r²SCAN predicts that hexagonal RhAl3 (P63/mmc) (fixed CoAl3 cell) has an average nearest-neighbor distance ⟨dNN⟩ of 2.421 Å and a mean Rh-site bond distance (CN = 11) of 2.570 Å.
r²SCAN gives tetragonal SrCrO4 (I41/amd) (fixed CaCrO4 cell) an average nearest-neighbor distance ⟨dNN⟩ of 1.765 Å and a mean Sr-site bond distance (CN = 8) of 2.456 Å.
r²SCAN predicts that orthorhombic AlB2N3 (Imm2) (uniaxial ε_[010] = -1.5%, ε⊥ = 0) has an average nearest-neighbor distance ⟨dNN⟩ of 1.602 Å, a d_min(Al–first shell) of 1.814 Å and a longest Al bond length in the first coordination shell of 1.850 Å.
r²SCAN predicts that rhombohedral ordered Sr0.5Ca1.5Pb3Ga (R3m) (fixed SrCa3Mg6Ga2 cell) has an average nearest-neighbor distance ⟨dNN⟩ of 3.184 Å and a mean Pb-site bond distance (CN = 6) of 3.037 Å.
r²SCAN predicts that orthorhombic ordered Ta0.5Nb0.5AsO5 (Amm2) (fixed TaNbV2O10 cell) has an average nearest-neighbor distance ⟨dNN⟩ of 1.775 Å and a mean As-site bond distance (CN = 5) of 1.777 Å.
r²SCAN predicts that tetragonal Mg5CdO6 (P4/mmm) (fixed Mg5ZnO6 cell) has an average nearest-neighbor distance ⟨dNN⟩ of 2.032 Å and a mean Cd-site bond distance (CN = 6) of 2.170 Å.
r²SCAN gives tetragonal SrAl (I4/mmm) (fixed BaAl cell) an average nearest-neighbor distance ⟨dNN⟩ of 3.174 Å and a mean first-shell distance ⟨R⟩ for the Sr site of 3.736 Å.
r²SCAN gives orthorhombic ordered Ga0.25Al0.75P0.25As0.75 (Amm2) (under biaxial strain of +3% in the (001) plane, other dimensions fixed) an average nearest-neighbor distance ⟨dNN⟩ of 2.462 Å, a d_min(As–first shell) of 2.483 Å and a longest As bond length in the first coordination shell of 2.516 Å.
r²SCAN predicts that rhombohedral LuAgSSe (R-3m) (under biaxial strain of +3% in the (11-20) plane, other dimensions fixed) has an average nearest-neighbor distance ⟨dNN⟩ of 2.721 Å, a d_min(Se–first shell) of 2.791 Å and a longest Se bond length in the first coordination shell of 3.225 Å.
r²SCAN gives orthorhombic ordered Mg0.75Cd0.25O (Pmm2) (fixed Mg3ZnO4 cell) an average nearest-neighbor distance ⟨dNN⟩ of 1.963 Å and a mean Cd-site bond distance (CN = 5) of 2.126 Å.
r²SCAN gives tetragonal Mg4GeSe5 (I4/m) (under biaxial strain of +1.5% in the (001) plane, other dimensions fixed) an average nearest-neighbor distance ⟨dNN⟩ of 2.754 Å, a d_min(Se–first shell) of 2.754 Å and a longest Se bond length in the first coordination shell of 2.847 Å.
r²SCAN predicts that rhombohedral Sc3In3GaN7 (R3m) (under biaxial strain of +1% in the (0001) plane, other dimensions fixed) has an average nearest-neighbor distance ⟨dNN⟩ of 2.264 Å, a d_min(Ga–first shell) of 2.203 Å and a longest Ga bond length in the first coordination shell of 2.206 Å.
r²SCAN predicts that Ti2ZnPb (P4/mmm) (on the lattice of Ti2ZnGa) has an average nearest-neighbor distance ⟨dNN⟩ of 2.769 Å and a mean Pb-site bond distance (CN = 12) of 2.788 Å.
r²SCAN gives Mo2Ru2CoIrSi6 (Fmm2) (+1.2% shear strain between [010] and [001]) an average nearest-neighbor distance ⟨dNN⟩ of 2.384 Å, a d_min(Ir–first shell) of 2.473 Å and a longest Ir bond length in the first coordination shell of 2.526 Å.
r²SCAN predicts that trigonal ordered In0.125Al0.875N (P3m1) (fixed GaAl7N8 cell) has an average nearest-neighbor distance ⟨dNN⟩ of 1.873 Å and a mean In-site bond distance (CN = 4) of 2.062 Å.
rVV10 predicts that monoclinic Sb2O3 (P21/c) (under biaxial strain of -3.6% in the (010) plane, other dimensions fixed) has an average nearest-neighbor distance ⟨dNN⟩ of 2.059 Å, a d_min(O–first shell) of 2.054 Å and a longest O bond length in the first coordination shell of 2.441 Å.